DFT results

| Crystal | Symmetry | Functional | Result |
|---|---|---|---|
| Rh2AuSn4 | R-3m | r²SCAN | number of electrons in occupied 4d states per Rh atom 8.5; Rh 4d-band center vs. EF (occupied states) -2.58 eV; number of electrons in occupied 5d states per Au atom 9.6; Au 5d-band center vs. EF (occupied states) -5.02 eV; number of electrons in occupied 5s states per Sn atom 1.4; Sn 5s-band center vs. EF (occupied states) -7.59 eV |
| La8CoAg2 | C2/m | r²SCAN | number of electrons in occupied 5d states per La atom 2.3; La 5d-band center vs. EF (occupied states) -1.19 eV; number of electrons in occupied 4f states per La atom 0.1; La 4f-band center vs. EF (occupied states) -0.89 eV; number of electrons in occupied 3d states per Co atom 7.7; Co 3d-band center vs. EF (occupied states) -1.99 eV |
| ordered Cs0.5K1.5TlBr3 | C2/m | r²SCAN+rVV10 | number of electrons in occupied 5p states per Cs atom 6.0; VBM-referenced center of mass of the occupied Cs 5p partial DOS -6.82 eV; number of electrons in occupied 3p states per K atom 6.0; VBM-referenced center of mass of the occupied K 3p partial DOS -12.10 eV; number of electrons in occupied 6s states per Tl atom 2.0; VBM-referenced center of mass of the occupied Tl 6s partial DOS -3.32 eV |
| ScAgGe | P-6m2 | r²SCAN | number of electrons in occupied 3d states per Sc atom 1.9; Sc 3d-band center vs. EF (occupied states) -2.39 eV; number of electrons in occupied 4d states per Ag atom 9.7; Ag 4d-band center vs. EF (occupied states) -5.97 eV; number of electrons in occupied 4s states per Ge atom 1.5; Ge 4s-band center vs. EF (occupied states) -9.37 eV |